DFT results

Task: estimate the PBEsol result for Sr2TlInBr6 [R3] (remark: doubtful).
Answer: hole conductivity effective mass (directional harmonic mean) 3.523 m₀

Task: estimate the PBEsol result for CaTaNbO6 [Cm] (remark: doubtful).
Answer: hole conductivity effective mass (directional harmonic mean) 1.397 m₀

Q: What does PBEsol give for the cesium lithium cadmium oxide CsLiCdO$_{2}$ [C2/m] (remark: doubtful)?
A: The hole conductivity effective mass (directional harmonic mean) is 2.077 m₀.

Task: estimate the PBEsol result for Sr4YSc7O16 [Pm].
Answer: hole conductivity effective mass (directional harmonic mean) 2.000 m₀, VRH shear modulus G 83.15 GPa, E$_{Hill}$ 210.3 GPa, max. Γ phonon freq. (computed cell) 642.0 cm^-1, excess enthalpy over a mechanical mixture of Pnma SrY$_{2}$O$_{4}$ and Pnma SrSc$_{2}$O$_{4}$ 11.03 meV/atom and ν$_{H}$ 0.265

Q: What does PBEsol+D3(BJ) give for ordered AuInSe$_{1.5}$S$_{0.5}$ [Pm] (remark: doubtful: it relaxed to a cell whose proportions differ from the given one's by over 8%)?
A: The hole conductivity effective mass (directional harmonic mean) is 0.342 m₀.

Task: estimate the PBEsol result for MgSrS$_{2}$O$_{8}$ [R$\bar{3}$] (remark: doubtful).
Answer: hole conductivity effective mass (directional harmonic mean) 3.034 m₀

Task: estimate the LDA result for Cu$_{3}$PO$_{4}$ [P$\bar{3}$m1] (remark: doubtful).
Answer: hole conductivity effective mass (directional harmonic mean) 2.363 m₀

Q: What does r²SCAN give for Ag₂BeI₄ [I4̄2m, tetragonal]?
A: The hole conductivity effective mass (directional harmonic mean) is 0.641 m₀.